Within r2SCAN+rVV10, the (100) surface of dry ice (CO2) is found to have a surface energy per unit area of 0.1 J m-2.
Within DFT (r2SCAN), the (110) surface of Ho2InNi (space group P4/mmm, No. 123) (non-spin-polarized) is found to have a surface energy per unit area of 1.1 J m-2.
The (100) surface of Sr2Cu2ThS5 (space group C2/m) was studied in DFT (r2SCAN), where its surface energy per unit area equals 0.5 J m-2.
The (012) surface of Ba2S8Sn3 (space group Pc, No. 7) was studied in DFT (r2SCAN) (remark: perhaps lowered by a distortion), where its surface energy per unit area equals 0.3 J m-2.
The (015) surface of Y2CoGe4 (space group Amm2) (no spin) was studied in DFT (r2SCAN), where its surface energy per unit area equals 1.2 J m-2.
The (111) surface of Hf2Ga2Al (space group Fdd2) was studied in DFT (r2SCAN), where its surface energy per unit area equals 1.9 J m-2.
Within DFT (r2SCAN), the (210) surface of Sc5Te4 (space group I4/m) is found to have a surface energy per unit area of 0.5 J m-2.
The (001) surface of MgScAlO4 (space group P21/m) was studied in DFT (r2SCAN), where its surface energy per unit area equals 0.6 J m-2.
The (103) surface of Pd2Rh (space group I4/mmm, No. 139) was studied in RPBE, where its surface energy per unit area equals 1.3 J m-2.
Within DFT (r2SCAN), the (001) surface of As16BiSn8Zn7 (space group I-4, No. 82) is found to have a surface energy per unit area of 0.5 J m-2.
Within DFT (r2SCAN), the (011) surface of CaO5Te2 (space group P21/c, No. 14) is found to have a surface energy per unit area of 0.4 J m-2.
Within DFT (r2SCAN), the (111) surface of Au2CuO4Sb (space group P1, No. 1) is found to have a surface energy per unit area of 0.4 J m-2.
The (10-1) surface of AgBi3S5 (space group C2/m) was studied in DFT (r2SCAN), where its surface energy per unit area equals 0.4 J m-2.
The (001) surface of AlScY (space group Cmcm, No. 63) was studied in DFT (r2SCAN), where its surface energy per unit area equals 1.2 J m-2.
Within DFT (r2SCAN), the (110) surface of beta-CoGa (non-spin-polarized) is found to have a surface energy per unit area of 1.6 J m-2.
Within DFT (r2SCAN), the (001) surface of AcCu2Zn9 (space group I41/amd, No. 141) is found to have a surface energy per unit area of 1.3 J m-2.
The (10-1) surface of O32TiY15 (space group Cm, No. 8) was studied in DFT (r2SCAN) (remark: may be polar), where its surface energy per unit area equals 1.0 J m-2.
The (211) surface of B4NiY (space group I4/mmm, No. 139) (non-spin-polarized) was studied in r2SCAN+rVV10, where its surface energy per unit area equals 2.6 J m-2.
The (001) surface of AuO32Pd23Sr8 (space group I-4m2, No. 119) was studied in DFT (r2SCAN), where its surface energy per unit area equals 1.9 J m-2.
Within r2SCAN+rVV10, the (110) surface of BeCu2GeTe4 (space group I-4, No. 82) is found to have a surface energy per unit area of 0.6 J m-2.
The (30-31) surface of SSe3Ti3 (space group P63/m, No. 176) was studied in DFT (r2SCAN), where its surface energy per unit area equals 0.7 J m-2.
Within DFT (PBEsol), the (123) surface of Co5Ga6 (space group Immm, No. 71) (non-spin-polarized) is found to have a surface energy per unit area of 1.7 J m-2.
The (0001) surface of O8Rb3ScV2 (space group P-3m1, No. 164) was studied in DFT (r2SCAN), where its surface energy per unit area equals 0.3 J m-2.
Within DFT (r2SCAN), the (0001) surface of Ag3Bi2Cs2 (space group R-3m, No. 166) is found to have a surface energy per unit area of 0.0 J m-2.